Simulation summary

When a neutral vacancy on the La sublattice (V_{La}) (7-fold site) in hexagonal La₅Sn₃Br (P6₃/mcm) (36-atom supercell, referenced to the pure elements) is calculated with DFT (PBEsol), the formation energy is 2.37 eV. When a neutral vacancy on the O sublattice (V_{O}) (site 3 of 4) in orthorhombic NaNpCO₅ (Pmn2₁) (32-atom supercell, referenced to the pure elements) is calculated with HSE06 hybrid DFT (remark: doubtful: it includes the strain energy of another functional's geometry), the formation energy is 4.83 eV. We ran HSE06+D3(BJ) on neutral interstitial S (Sᵢ) in triclinic HfSnPt₂S₈ (P1) (24-atom supercell, referenced to the pure elements) (remark: doubtful: it includes the strain energy of another functional's geometry) and found that its formation energy is 0.70 eV. We ran DFT (PBEsol) on a neutral Pd vacancy in Co3PdN (Pm-3m) (40-atom cell, from the pure elements) and found that its formation energy is 1.60 eV. When a neutral vacancy on the Au sublattice (V_{Au}) in cubic AuZn (P2₁3) (zinc-rich, 32 atoms/cell) is calculated with PET-OMAD-S (machine-learned potential), the formation energy is 0.49 eV. When a neutral vacancy on the Te sublattice (V_{Te}) (next to 3 Be and 1 Zn) in trigonal MgBeZnTe₃ (P3m1) (24-atom supercell, referenced to the pure elements) is calculated with r2SCAN meta-GGA, the formation energy is 3.56 eV. When a neutral Ti vacancy (next to 10 Si, 2 Ti and 2 W) in Ti3WGeSi7 (P2) (36-atom cell, from the pure elements) is calculated with r2SCAN meta-GGA, the formation energy is 3.79 eV. We ran DFT-LDA on a neutral Ta-on-Mo antisite in TaMoS3Se (P-3m1) (36-atom cell, from the pure elements) (remark: doubtful: it includes the strain energy of another functional's geometry) and found that its formation energy is -0.76 eV. When a neutral vacancy on the Cr sublattice (V_{Cr}) in tetragonal Mo₅Cr₄ (I4/mmm) (chromium-rich, 27 atoms/cell) is calculated with r2SCAN meta-GGA (remark: doubtful), the formation energy is 2.79 eV. We ran HSE06 hybrid DFT on a neutral vacancy on the S sublattice (V_{S}) (site 5 of 6) in trigonal Cd₂Hg₃ZnS₆ (P3m1) (48-atom supercell, referenced to the pure elements) (remark: doubtful: it includes the strain energy of another functional's geometry) and found that its formation energy is 2.28 eV. We ran DFT (PBEsol) on a neutral vacancy on the O sublattice (V_{O}) in tetragonal Sr₅Cu₂O₈ (I4/mmm) (45-atom supercell, referenced to the pure elements) (remark: doubtful) and found that its formation energy is 2.44 eV. We ran DFT (PBEsol) on a neutral O interstitial defect (Oᵢ) in monoclinic CaSb₃ (C2/m) (antimony-rich, 32 atoms/cell) and found that its formation energy is -2.28 eV. We ran r2SCAN meta-GGA on a neutral Ga vacancy (9-fold site) in YPd6Ga4 (P-6m2) (33-atom cell, from the pure elements) and found that its formation energy is 2.16 eV. We ran DFT (PBEsol) on a neutral Sb antisite on the Ni site (Sb_{Ni}) (12-fold site) in tetragonal MnNi₅Sb (P4/mmm) (28-atom supercell, referenced to the pure elements) and found that its formation energy is 0.89 eV. When a neutral vacancy on the P sublattice (V_{P}) (next to 1 Al and 3 In) in orthorhombic In₂AlP₃ (C222) (24-atom supercell, referenced to the pure elements) is calculated with MS2 (remark: doubtful: it includes the strain energy of another functional's geometry), the formation energy is 3.00 eV. We ran r2SCAN meta-GGA on a neutral vacancy on the In sublattice (V_{In}) (site 6 of 7) in monoclinic ordered In₀.₈₇₅Ga₀.₁₂₅Se₀.₈₇₅S₀.₁₂₅ (Pm) (32-atom supercell, referenced to the pure elements) (remark: doubtful: it includes the strain energy of another functional's geometry) and found that its formation energy is 2.58 eV. We ran MS-PBEl on a neutral Ti antisite on the Ge site (Ti_{Ge}) in orthorhombic TiGeO₄ (Cmmm) (24-atom supercell, referenced to the pure elements) (remark: doubtful: it includes the strain energy of another functional's geometry) and found that its formation energy is -4.03 eV. We ran HSE06 hybrid DFT on a neutral Ga antisite on the Sb site (Ga_{Sb}) (site 3 of 3) in triclinic Ga₆AlAs₄Sb₃ (P1) (28-atom supercell, referenced to the pure elements) (remark: doubtful: it includes the strain energy of another functional's geometry) and found that its formation energy is 1.79 eV. We ran DFT (PBEsol) on a neutral Ag vacancy (next to 9 Ag and 3 Al) in Ag2Cu5Al5 (P3m1) (48-atom cell, from the pure elements) (remark: doubtful) and found that its formation energy is 0.46 eV. We ran DFT (PBEsol) on a neutral Te antisite on the Zn site (Te_{Zn}) (site 2 of 2) in orthorhombic ordered Hg₀.₅Zn₀.₅Te (C222) (24-atom supercell, referenced to the pure elements) (remark: doubtful: it relaxed to a cell whose proportions differ from the given one's by over 8%) and found that its formation energy is 2.21 eV. When a neutral vacancy on the Sb sublattice (V_{Sb}) (site 2 of 3) in triclinic Ba₂Sn₂Sb₃ (P-1) (28-atom supercell, referenced to the pure elements) is calculated with r2SCAN meta-GGA (remark: doubtful: it relaxed to a cell whose proportions differ from the given one's by over 8%), the formation energy is 0.87 eV. When a neutral Ge vacancy (site 2 of 3) in Sn4Ge3Si5 (Pm) (24-atom cell, from the pure elements) is calculated with HSE06 hybrid DFT (remark: doubtful: it includes the strain energy of another functional's geometry), the formation energy is 2.35 eV. We ran MACE-MPA-0+D3(BJ) (machine-learned potential) on a neutral vacancy on the In sublattice (V_{In}) in tetragonal In₂Se₅ (I4/m) (indium-rich, 28 atoms/cell) and found that its formation energy is 2.33 eV. When a neutral Ca vacancy in CaIn2O4 (Cmcm) (28-atom cell, from the pure elements) is calculated with r2SCAN meta-GGA, the formation energy is 9.81 eV.